DFT results

According to SG4, a Re(Ti) center in MoSi2-type Ti2Pd (1 in 18) (remark: doubtful: it includes the strain energy of another functional's geometry) has a substitution energy of 1.04 eV.
At the PET-OMat-S (machine-learned potential) level, a Ni(Pd) center (site 2 of 4) in WPd9Zn2 [P4/mmm] (1 in 36) shows a substitution energy of 0.41 eV.
According to LDA, O substituting for N in MgY2AlN [P4/mmm] (1 in 8) (remark: doubtful: it includes the strain energy of another functional's geometry) has a substitution energy of -2.68 eV.
According to SevenNet-0 (machine-learned potential), a Ti(Mn) center (8-fold site) in MnFe5Ge3 [P-31m] (1 in 4) has a substitution energy of -1.15 eV.
According to HSE06, a Se(N) center in Al6C3N2 [R-3m] (1 in 8) has a substitution energy of 3.25 eV.
According to N12, a Ge(Si) center (5-fold site) in La2Pt4CuSi3 [C222] (1 in 9) (remark: doubtful: it includes the strain energy of another functional's geometry) has a substitution energy of 0.48 eV.
According to PBEsol, a Sr(Ca) center in CaB2H8 [P42/m] (1 in 4) has a substitution energy of -0.24 eV.
According to optB88-vdW, an In(Ti) center in W2TiMoTe8 [Pmm2] (1 in 4) (remark: doubtful: it includes the strain energy of another functional's geometry) has a substitution energy of 2.94 eV.
At the PBEsol level, an I(Te) center in ZrInTe [P4/nmm] (1 in 8) shows a substitution energy of 0.27 eV.
According to r2SCAN, an I(Te) center in Nb5Te4 [I4/m] (1 in 12) (remark: doubtful: the cells may differ in a second way, such as a distortion that only some of them made, so their differences needn't come from the stated change) has a substitution energy of 0.31 eV.
According to PBEsol, a Lu(Sr) center in SrZnF4 [C2/c] (1 in 4) has a substitution energy of 0.96 eV.
According to r2SCAN, a Ge(P) center (site 1 of 4) in Al8P5Sb3 [Amm2] (1 in 20) has a substitution energy of 1.85 eV.
According to HSE06, a Zn(Ga) center (site 3 of 3) in LaGa3 [C2/m] (1 in 24) (remark: doubtful: it includes the strain energy of another functional's geometry) has a substitution energy of 0.03 eV.
At the r2SCAN+D3(BJ) level, a Sb(S) center (site 2 of 2) in Sc3InS6 [R3] (1 in 24) (remark: doubtful: it includes the strain energy of another functional's geometry) shows a substitution energy of 3.52 eV.
At the PET-OMat-S (machine-learned potential) level, a S(As) center in Sr2CaNAs [Imma] (1 in 6) shows a substitution energy of -0.61 eV.
According to HSE06, a Sb(Sn) center in SrMg6Sn2 [P4/mmm] (1 in 8) has a substitution energy of -0.45 eV.
At the HSE06 level, a Mg(Ga) center in InGaAl2O6 [R3m] (1 in 4) shows a substitution energy of 0.67 eV.
At the HSE06 level, I substituting for Cl in PbCO2Cl [C2/m] (1 in 8) shows a substitution energy of 0.89 eV.
According to HSE06, Pt substituting for Cu in orthorhombic CuGeO3 [Pmma] (1 in 6) (remark: not the ground state; doubtful: it includes the strain energy of another functional's geometry) has a substitution energy of 1.32 eV.
According to MACE-MPA-0 (machine-learned potential), Si substituting for P (site 1 of 3) in In2Ga2P3Sb [P3m1] (1 in 12) has a substitution energy of 1.25 eV.
According to HSE06, Sn substituting for In in Mg2La3In [C2/m] (1 in 4) has a substitution energy of -0.60 eV.
According to BEEF-vdW, Cr substituting for Ni (site 1 of 2) in Ni3GeS4 [I-42m] (1 in 12) (remark: doubtful: it includes the strain energy of another functional's geometry) has a substitution energy of 0.07 eV.
At the r2SCAN+rVV10 level, an O(P) center in LaNiP [P63/mmc] (1 in 12) shows a substitution energy of 0.15 eV.
According to WC, a Bi(Ge) center in Mg8SiGe3 [Pm-3m] (1 in 6) (remark: doubtful: it includes the strain energy of another functional's geometry) has a substitution energy of 0.49 eV.